Computed values

orthorhombic Be2PN3 (Cmc21) by PET-MAD-S 1.6+D3(BJ) (machine-learned potential) (remark: without LO-TO splitting) → highest Γ-point phonon frequency 1040 cm^-1
hexagonal hafnium gallium oxide (Hf2GaO) (P63/mmc) by AM05 → DOS within ~0.2 eV of EF 0.625 states/eV per atom
rhombohedral carbonyl sulphide (R3m), at 1.5 GPa by LDA → cell volume per atom 16.3 Å³ per atom
trigonal Co3PtNi2 intermetallic (P3m1) by r2SCAN → DOS within ~0.2 eV of EF 0.904 states/eV per atom, near-EF spin polarization -68.87 %, max. atomic spin moment ms 2.036 μ_B
cubic Ba2AuCu intermetallic (Fm-3m) by PBEsol (remark: without LO-TO splitting) → highest Γ-point phonon frequency 90 cm^-1
hexagonal TiPtAl intermetallic (P63/mmc), -1.2% uniaxial strain along [11-20] by r2SCAN → cell volume per atom 15.2 Å³ per atom
monoclinic lithium barium strontium phosphide (Li4BaSr3P4) (C2/m) by LDA → E_f -1.02 eV per atom
Fe2GaB2 (P2/m) by HSE06 → DOS within ~0.4 eV of EF 0.194 states/eV per atom, near-EF spin polarization -39.76 %, max. atomic spin moment ms 1.909 μ_B
monoclinic La6Sb2Bi3As (C2) by r²SCAN+SOC → DOS within ~0.4 eV of EF 0.172 states/eV per atom
Ca4PSbBr2 (P2/m) by PBEsol → reciprocal of the direction-averaged inverse hole effective mass 0.460 m₀, Hill-averaged shear modulus GH 18.67 GPa, Hill Young's modulus EH 47.06 GPa, Poisson's ratio (Hill) 0.260, aggregate compressional wave velocity VP 4.088 km/s
RbCs2P (Fm-3m) by PBEsol → cell volume per atom 37.5 Å³ per atom
rhombohedral Zr2VW intermetallic (R-3m) by SevenNet-l3i5 (machine-learned potential) → cell volume per atom 19.2 Å³ per atom
tetragonal La4CuZn intermetallic (P4/mmm) by BEEF-vdW (remark: doubtful) → DOS within ~0.2 eV of EF 1.390 states/eV per atom
rhombohedral beryllium mercury zinc sulfide (BeHgZn2S4) (R3m), -1.5% uniaxial strain along [1-100] by r²SCAN+D3(BJ)+SOC → calculated band gap 1.36 eV
cubic RhCo7 intermetallic (Fm-3m) by r2SCAN → E_f -0.01 eV per atom
orthorhombic GaAlAsSb (Pmc21), +0.5% biaxial strain in the (100) plane by PBEsol → energy difference ΔE with respect to the unstrained lattice 0.512 meV per atom, mean biaxial stress (tension positive) 0.637 GPa